DFT results

In2GaAlN4 (P3m1) by GW (G0W0 from PBE) => calculated lowest direct bandgap 1.036 eV
NaTaF6 (Fm-3m) by DD-r2SCANH => calculated lowest direct bandgap 13.08 eV